First-principles data

| crystal | case | functional | remark | E_mix (reference: MoSTe and MoSeTe sheets of the same type) [meV per atom] |
|---|---|---|---|---|
| Mo₄Se₃STe₄ | atomically thin sheet | DFT (PBE) | doubtful: the cell and its end members may not have kept one structure | -2.032 |